First-principles data

When an atomically thin sheet of SnSbTe₃ in P2₁/m (1 layer) is calculated with r²SCAN+SOC, the density of states within about 0.2 eV of the Fermi level is 0.447 states/eV per atom.
We ran r2SCAN on intermetallic VAu₈ in I4/mmm (remark: not the ground state) and found that its density of states within about 0.2 eV of the Fermi level is 0.550 states/eV per atom, its spin polarisation near the Fermi level is 31.34 % and its largest spin moment on one atom is 2.631 μB.
When intermetallic Nb₂Au (100) in P4/nmm (8.4 Å film) is calculated with HISS+SOC, the density of states within about 0.2 eV of the Fermi level is 0.433 states/eV per atom.
We ran PBEsol on intermetallic RuFeIr₃ (001) in C2/m (10.2 Å film) and found that its density of states within about 0.2 eV of the Fermi level is 1.142 states/eV per atom, its spin polarisation near the Fermi level is 3.62 % and its largest spin moment on one atom is 2.051 μB.
We ran PBEsol on intermetallic V₄Rh₅ (100) in I4/mmm (8.0 Å film) and found that its density of states within about 0.2 eV of the Fermi level is 1.261 states/eV per atom.
We ran mBEEF on the (112̄0) surface of hafnium tantalum niobium nitride (HfTa₂NbN₄) in P3m1 (7.5 Å film) and found that its density of states within about 0.2 eV of the Fermi level is 0.556 states/eV per atom.
When intermetallic Pt₂NiCu₃ in C2/m is calculated with r2SCAN, the density of states within about 0.2 eV of the Fermi level is 0.555 states/eV per atom.
When the (11-20) surface of Ta2NbWC2 in P3m1 (9.3 Å film) is calculated with vdW-DF3-opt2, the density of states within about 0.2 eV of the Fermi level is 0.698 states/eV per atom.
When In3AlSb4 in C2/m is calculated with r2SCAN, the density of states within about 0.2 eV of the Fermi level is 0.579 states/eV per atom.
When the (100) surface of TaW6 in I4/mmm (4.8 Å film) is calculated with HSE06, the density of states within about 0.2 eV of the Fermi level is 0.834 states/eV per atom.
We ran PBEsol on the (110) surface of Heusler HfNi2Al in Fm-3m (4.3 Å film) and found that its density of states within about 0.2 eV of the Fermi level is 0.956 states/eV per atom.
We ran PBEsol on intermetallic NpPt (010) in Cmcm (15.4 Å film) and found that its density of states within about 0.2 eV of the Fermi level is 3.874 states/eV per atom, its spin polarisation near the Fermi level is 84.25 % and its largest spin moment on one atom is 3.638 μB.
When the (112̄0) surface of titanium zirconium molybdenum carbide (Ti₂ZrMoC₄) in R3m (4.7 Å film) is calculated with r²SCAN+D3(BJ), the density of states within about 0.2 eV of the Fermi level is 0.458 states/eV per atom.
When the (100) surface of TiFe2Co5 in I4/mmm (9.6 Å film) is calculated with optPBE-vdW (remark: doubtful), the density of states within about 0.2 eV of the Fermi level is 1.194 states/eV per atom, the spin polarisation near the Fermi level is -57.16 % and the largest spin moment on one atom is 2.840 μB.
We ran r2SCAN on intermetallic Sc₃Cu (010) in Immm (9.5 Å film) and found that its density of states within about 0.2 eV of the Fermi level is 1.599 states/eV per atom.
We ran r²SCAN+SOC on a thin (001)-oriented layer of intermetallic Ti₂Rh₃ (about 8 Å thick) and found that its density of states within about 0.2 eV of the Fermi level is 0.973 states/eV per atom.